{"formula": "slab model of the tetragonal HfO2 (110) surface (P42/nmc, free-standing, 6 cation layers)", "case": "Miller indices referred to a 3.6 × 3.6 × 5.2 Å cell, 2 H2O adsorbed per 26 Å² surface cell on each side", "xc": "one-shot HSE06 on r2SCAN+rVV10 orbitals and geometries", "remark": "the same calculation in r2SCAN+rVV10 missed its lab check; it may have no barrier to the lower form; the bare film was held to its symmetry; only metastable", "binding energy per adsorbed H2O relative to the pristine film (negative for favorable binding) [eV]": -1.624}